DFT results

## (1 0 0) NaHgPS4 surface (#82), 9.5 Å thick
HISS results
remark: doubtful: the cells may differ in a second way, such as a distortion that only some of them made, so their differences needn't come from the stated change
ionization energy: 6.82 eV

## Zr2TiMoC4 (R3m), B substituting for C (next to 3 Mo and 3 Zr), 1 in 16
PET-OMAD-S (machine-learned potential) results
energy of substitution: 0.07 eV

## Sc2HfIn3 (#123)
HSE12s results
calculated Eg: 0.00 eV

## La5P4As (Immm), (100) surface, 8.5 Å film
r2SCAN results
CBM depth below vacuum: 3.01 eV

## CaIrO3-type magnesium metagermanate, C incorporated on the O sublattice (4-fold site), substituted fraction x = 1/30
HSE06 results
remark: doubtful: two programs disagree under PBEsol
max. atomic spin moment ms: 1.085 μB

## Cd2Zn3Se5 (#160)
HSE06 results
calculated lowest direct bandgap: 1.734 eV

## (11-20) MgHg3ZnTe5 surface (#160), 6.8 Å thick
HSE06 results
calculated lowest direct bandgap: 1.818 eV

## zirconium tritelluride, neutral Zr-on-Te antisite (next to 4 Zr) in a sheet, 32-atom supercell, Te-rich conditions
PBEsol results
energy of formation: 4.66 eV